Formula & Symmetry & Method & Result \\
\hline
monoclinic ordered Y3PTe0.5Se1.5 & #12 & DFT-r2SCAN & resistivity–mean free path product along the worst axis 64.5 ×10⁻¹⁶ Ω m² \\
tetragonal MgCr2Ir3 & #123 & DFT-r2SCAN & resistivity–mean free path product along the worst axis 29.8 ×10⁻¹⁶ Ω m² \\
Sc3Pt3Zn2 & P63/mcm & DFT-r2SCAN & resistivity–mean free path product along the worst axis 18.2 ×10⁻¹⁶ Ω m² \\
tetragonal CrMnAs & #129 & DFT-r2SCAN & resistivity–mean free path product along the worst axis 151 ×10⁻¹⁶ Ω m² \\
tetragonal Hf5MnRu4 & #123 & DFT-r2SCAN & resistivity–mean free path product along the worst axis 37.2 ×10⁻¹⁶ Ω m²; charge-current spin polarization P_j 0.0 % \\
tetragonal La2Ir4SnSb3 & #115 & DFT-r2SCAN & resistivity–mean free path product along the worst axis 25.6 ×10⁻¹⁶ Ω m² \\
monoclinic NpAsTe & #11 & r2SCAN+rVV10 & resistivity–mean free path product along the worst axis 160 ×10⁻¹⁶ Ω m² \\
hexagonal LiTa3B8 & #191 & DFT-r2SCAN & resistivity–mean free path product along the worst axis 58.9 ×10⁻¹⁶ Ω m² \\